DFT results

r²SCAN predicts that BaMg2InGa (I4mm) has a temperature coefficient of resistivity at 300 K of 0.35 % per K, a specific electrical resistance at 77 K of 3.4 μΩ-cm, a 300 K resistivity of a 8 nm line along the most conductive of the three axes of 27 μΩ-cm, a 300 K current-weighted mean free path of conduction electrons of 10 nm, a Drude lifetime τ_D at T = 300 K of 13 fs and an electronic thermal conductivity from the Wiedemann–Franz law at 300 K of 40 W m⁻¹ K⁻¹.